First-principles data

underdense amorphous InGaZnO4 of density 5.24 g/cm³, Ga atom (neighbours O at 1.85, 1.85, 1.86 and 1.93 Å; nearest metal Ga at 3.02 Å; 2.45 Å from the defect) at interstitial H (charge +1; as a hydroxyl; nearest metals Ga at 2.5 Å, Zn at 2.7 Å, In at 2.9 Å, Ga at 3.0 Å and In at 3.0 Å) | r2SCAN ΔSCF (remark: not checked against measurements; a learned potential made the glass; without the cell's charged background, about 0.2 eV higher per unit of positive charge) | core-electron binding energy shift ΔCEBE of Ga 2p from the Ga mean in the defect-free film: 0.57 eV
amorphous Ga2O3, Ga atom (with a share of the trapped electrons; neighbours O at 1.88, 1.98 and 2.04 Å; nearest metal Ga at 2.63 Å; 1.52 Å from the defect) at an O vacancy (charge 0; the missing O was bonded to 3 Ga; nearest metals Ga at 1.5 Å, Ga at 1.6 Å, Ga at 2.5 Å, Ga at 3.3 Å and Ga at 3.3 Å) | LAK ΔSCF on r2SCAN geometries (remark: not checked against measurements; a learned potential made the glass) | core-electron binding energy shift ΔCEBE of Ga 2p from the Ga mean in the defect-free film: -0.43 eV
In-Ga-Zn oxide (amorphous, 1:1:2 metal atomic ratio), Ga atom (with a share of the trapped electrons; neighbours O at 1.88, 1.92 and 1.92 Å; nearest metal Ga at 2.56 Å; 1.55 Å from the defect) at an O vacancy (charge 0; the missing O was bonded to 1 In and 2 Ga; nearest metals Ga at 1.5 Å, Ga at 1.6 Å, In at 2.3 Å, Zn at 3.1 Å and Ga at 3.4 Å) | LAK ΔSCF on r2SCAN geometries (remark: not checked against measurements; a learned potential made the glass) | core-electron binding energy shift ΔCEBE of Ga 2p from the Ga mean in the defect-free film: 0.00 eV
amorphous gallium-zinc oxide (5:1 Ga:Zn), Ga atom (with a share of the trapped electrons; neighbours O at 1.83, 1.93 and 1.94 Å; nearest metal Ga at 2.58 Å; 1.51 Å from the defect) at an O vacancy (charge 0; the missing O was bonded to 3 Ga; nearest metals Ga at 1.4 Å, Ga at 1.5 Å, Ga at 2.1 Å, Ga at 3.2 Å and Ga at 3.3 Å) | r2SCAN ΔSCF (remark: not checked against measurements; a learned potential made the glass) | core-electron binding energy shift ΔCEBE of Ga 2p from the Ga mean in the defect-free film: -0.49 eV
amorphous SiO2 on amorphous InGaZnO4, Ga atom (bonded to 5 O at 1.83 to 2.17 Å; 6.5 Å into the amorphous InGaZnO4 from the interface) in a stack | PBEsol ΔSCF on HSE06 geometries (remark: atoms' shifts narrowly missed their lab check; one small model of the interface) | gallium 2p binding energy minus its average over the interior of the amorphous InGaZnO4 layer: -0.19 eV | initial-state shift ΔEB of the Ga 2p level relative to its mean in the interior of the amorphous InGaZnO4: -0.20 eV | screening contribution to the Ga 2p binding energy shift relative to the average in the amorphous InGaZnO4 interior: 0.01 eV
In-Ga-Zn oxide (amorphous, 1:3:2 metal atomic ratio), Ga atom (neighbours O at 1.81, 1.81, 1.85 and 1.94 Å; nearest metal Ga at 2.99 Å; 1.97 Å from the defect) at an O vacancy (charge +2; the missing O was bonded to 2 In and 1 Ga; nearest metals Ga at 2.0 Å, Ga at 2.4 Å, In at 2.4 Å, In at 3.0 Å and Ga at 3.0 Å) | r2SCAN ΔSCF (remark: not checked against measurements; a learned potential made the glass; includes a lasting rearrangement of the glass; without the cell's charged background, about 0.2 eV higher per unit of positive charge) | core-electron binding energy shift ΔCEBE of Ga 2p from the Ga mean in the defect-free film: 0.69 eV
CuAu-type InGaAs2, carbon replacing arsenic (C_{As}), In and Ga in alternate (001) planes (the real alloy is mostly random), charge -1, atom: Ga with 1 C at 2.03 Å and 3 As at 2.54 to 2.57 Å, 2.0 Å from the defect | PBEsol ΔSCF on r2SCAN geometries (remark: such values missed their lab check, which had only other elements; one k-point can split like atoms by about 0.3 eV) | Ga 2p core-electron binding energy shift (ΔCEBE) relative to the pristine lattice: -0.33 eV
SiO2 on the polar faces of GaN, Ga atom (bonded to 3 N at 1.87 to 1.89 Å; 0.0 Å from the defect's centre; 1.1 Å into the GaN from the interface at the Ga face (0001) of GaN) at a Ga dangling bond (backed by three N) (charge +1; 1.1 Å into the GaN from the interface at the Ga face (0001) of GaN) in a stack | PBEsol ΔSCF on HSE06 geometries (remark: atoms' shifts narrowly missed their lab check; one small model of the interface) | Ga 2p chemical shift relative to the same atom in the absence of the defect: 1.69 eV | initial-state Ga 2p binding energy shift relative to the same atom in the defect-free structure: 1.71 eV | final-state component of the Ga 2p CLS vs. the same atom in the defect-free cell: -0.02 eV
In-Ga-Zn oxide (amorphous, 1:1:4 metal atomic ratio), Ga atom (neighbours O at 1.83, 1.89, 2.01 and 2.16 Å; H at 1.58 Å; nearest metal In at 2.90 Å; 1.58 Å from the defect) at an O vacancy holding one H (charge +1; as H on metal; the missing O was bonded to 1 Ga and 3 Zn; nearest metals Ga at 1.7 Å, Zn at 1.9 Å, Zn at 2.5 Å, Zn at 2.6 Å and Zn at 3.2 Å) | LAK ΔSCF on r2SCAN geometries (remark: not checked against measurements; a learned potential made the glass; includes a lasting rearrangement of the glass; without the cell's charged background, about 0.2 eV higher per unit of positive charge) | core-electron binding energy shift ΔCEBE of Ga 2p from the Ga mean in the defect-free film: 0.21 eV
amorphous gallium-zinc oxide (2:1 Ga:Zn), metal with a share of the trapped electrons at an O vacancy (charge 0) | r2SCAN ΔSCF (remark: not checked against measurements; a learned potential made the glass; some sites include a lasting rearrangement of the glass) | Ga 2p BE shift vs. the defect-free film's Ga mean (average of 11 Ga sites): -0.61 eV | ΔEB(Ga 2p) relative to the Ga average in the defect-free film (minimum of 11 Ga sites): -1.35 eV | ΔBE(Ga 2p) relative to the Ga mean in the defect-free film (max of 11 Ga sites): -0.19 eV | 1-sigma scatter of the Ga 2p core-electron binding energy shift (ΔCEBE) across 11 sites where the atom concerned is gallium: 0.42 eV | Ga 2p core-level shift (CLS) averaged over the 8 sites with 3 O as bonded neighbours and referenced to the mean Ga binding energy in the defect-free film: -0.49 eV | Ga 2p core-level shift (CLS) averaged over the 3 sites with 4 O as bonded neighbours and referenced to the mean Ga binding energy in the defect-free film: -0.94 eV
amorphous gallium-zinc oxide (1:5 Ga:Zn), Ga atom (neighbours O at 1.82, 1.83, 1.85 and 1.94 Å; nearest metal Zn at 2.99 Å; 3.6 Å from the defect) at interstitial H (charge +1; as a hydroxyl; nearest metals Zn at 2.6 Å, Zn at 2.7 Å, Zn at 2.8 Å, Zn at 3.0 Å and Zn at 3.0 Å) | HSE06 ΔSCF on r2SCAN geometries (remark: not checked against measurements; a learned potential made the glass; includes a lasting rearrangement of the glass; without the cell's charged background, about 0.2 eV higher per unit of positive charge) | core-electron binding energy shift ΔCEBE of Ga 2p from the Ga mean in the defect-free film: -0.19 eV
In-Ga-Zn oxide (amorphous, 1:3:6 metal atomic ratio), Ga atom (neighbours O at 1.80, 1.83 and 1.85 Å; H at 1.66 Å; nearest metal Zn at 3.09 Å; 1.66 Å from the defect) at an O vacancy holding two H (charge 0; as two H on metals; the missing O was bonded to 1 In, 1 Ga and 2 Zn; nearest metals Ga at 1.8 Å, Zn at 1.8 Å, Zn at 2.5 Å, In at 2.9 Å and Zn at 3.5 Å) | HSE06 ΔSCF on r2SCAN geometries (remark: not checked against measurements; a learned potential made the glass; includes a lasting rearrangement of the glass) | core-electron binding energy shift ΔCEBE of Ga 2p from the Ga mean in the defect-free film: 0.03 eV
In-Ga-Zn oxide (amorphous, 2:2:1 metal atomic ratio), Ga atom (neighbours O at 1.80, 1.85, 1.87 and 1.88 Å; nearest metal Zn at 3.02 Å), defect-free, quenched sample 7 | HSE06 ΔSCF on r2SCAN geometries (remark: not checked against measurements; a learned potential made the glass) | core-electron binding energy shift ΔCEBE of Ga 2p from the Ga mean in the defect-free film: -0.49 eV
fully strained Al0.25Ga0.75N epilayer on GaN(0001), Ga atom (bonded to 1 H at 1.84 Å and 4 N at 1.98 to 2.04 Å; bonded to the added H; 4.2 Å into the Al0.25Ga0.75N from the interface at the Ga face (0001) of GaN) (the higher in binding energy of 2 such) at interstitial H (charge -1; 4.8 Å into the Al0.25Ga0.75N from the interface at the Ga face (0001) of GaN) in a stack | PBEsol ΔSCF on HSE06 geometries (remark: atoms' shifts narrowly missed their lab check; one small model of the interface; the alloy is an ordered stand-in; includes this model's interface dipole) | Ga 2p binding energy shift referenced to the average in the interior of defect-free GaN: -0.56 eV | Ga 2p core-level shift in the initial-state approximation, relative to the average for atoms inside the GaN in the absence of the defect: -0.60 eV | total Ga 2p BE shift minus its initial-state part (ref. mean line inside defect-free GaN): 0.04 eV
amorphous In-Ga-Zn oxide (In:Ga:Zn = 1:2:1), Ga atom (neighbours O at 1.82, 1.85, 1.88 and 1.91 Å; nearest metal Ga at 2.74 Å), defect-free, quenched sample 1 | LAK ΔSCF on r2SCAN geometries (remark: not checked against measurements; a learned potential made the glass) | core-electron binding energy shift ΔCEBE of Ga 2p from the Ga mean in the defect-free film: 0.08 eV
amorphous In-Ga-Zn oxide (In:Ga:Zn = 2:1:1), Ga atom (neighbours O at 1.83, 1.84, 1.89, 2.02 and 2.25 Å; nearest metal Zn at 2.96 Å), defect-free, quenched sample 6 | HSE06 ΔSCF on r2SCAN geometries (remark: not checked against measurements; a learned potential made the glass) | core-electron binding energy shift ΔCEBE of Ga 2p from the Ga mean in the defect-free film: -0.27 eV